DFT results

At the rev-vdW-DF2 level, the reaction Al(N(CH3)2)Cl* → Al(N(CH3)2)* + Cl* on Al/Cu-terminated θ-CuAl2(101) shows an Al-Cl separation at the saddle point for the dissociating bond of 3.01 Å, an imaginary frequency of the transition state (magnitude, rigid slab) of 92 cm⁻¹, a Bader charge on the adsorbate in the transition state (net) of -0.61 e and a ZPE difference between transition state and initial state of -0.03 eV.